Computed values

| crystal | symmetry | functional | remark | hole mass (harmonic mean over directions) [m_e] |
|---|---|---|---|---|
| Cd3Pb2Se4Te | R3m, No. 160 | DFT-PBEsol | doubtful: the gap is so narrow that the bands may be inverted | 0.281 |